First-principles data

Si/Ti-terminated Ti5Si3(0001) with one outermost Si atom replaced by Zn by rev-vdW-DF2 → h_Zn above the clean-surface top atomic plane 0.55 angstrom, shift of Zn from its lattice site 0.58 angstrom, d_min(Zn–Ti) 2.66 angstrom, QTAIM charge of Zn -0.64 e, Δr_max (host atoms) 0.36 angstrom
C (Fd-3m), complex of a substitutional N impurity and a substitutional Al impurity, Cs-symmetric defect, net charge -2 by DFT (r2SCAN) → ⟨d(N–C)⟩ (defect N, 2 neighbors, 96-site cell, 1 k-point) 1.352 angstrom, total spin moment m_spin 0 μB
4H-SiC (P63mc) with Tl on 2.78% of the C sites (1.3×10²¹ cm⁻³), periodic array of neutral dopants, site beside 4 Si (hexagonal), at the undoped r2SCAN lattice, site symmetry 3m, no spin-orbit coupling by TASK on r2SCAN geometries (remark: not checked against measurements; another form is close in energy, and other methods may prefer it) → M_tot per dopant 0.60 μB, site-projected magnetic moment of Tl 0.13 μB, moment carried by the atoms neighbouring thallium 0.11 μB
Q³ α-cristobalite SiO2(101) surface (4.9 SiOH nm⁻²), band of the O-H stretch of OH bonded to Hf and Si (one mode per cell) at the reacting site after the step O-HfCl(OH)2* + H2O → O-Hf(OH)3* + HCl (earlier: HfCl4 binds at O-H and loses Cl as HCl, then H2O replaces the grafted group's Cl with OH, releasing HCl (twice)), lateral cell size 1.6 nm² by DFT (PBEsol) (remark: not checked against measurements; the product may have lower forms) → IIR per cell (E ⊥ surface) 20 km/mol